First-principles data

| compound | symmetry | system | theory | result |
|---|---|---|---|---|
| A15 V3Ir | Pm-3n | under +4.5% shear between [110] and [001] | PBEsol+DMFT | largest long-lived d-shell local moment in the paramagnetic state 0.152 μB; highest instantaneous on-site magnetic moment of the d electrons 1.853 μB; quasi-particle mass in units of the bare band mass 1.232 |
| magnesium zinc sulfide MgZn5S6 | P3m1 | - | WC | hole eff. mass (directional harmonic avg.) 0.469 m_0 |
| intermetallic Zr6MnAu | Cmmm | - | v2-sregTM | density of electronic states g(E) within roughly 0.4 eV on either side of the Fermi level 1.040 states/eV per atom |
| intermetallic Fe2Co3Ga | P-3m1 | +3% equibiaxial strain in (0001) | DFT (PBEsol) | a 4.092 Å; c lattice constant 9.614 Å; ρ 8.533 g/cc; mean NN distance 2.384 Å; minimum first-shell distance around Co 2.364 Å; distance from cobalt to the furthest atom in its first coordination sphere 2.856 Å |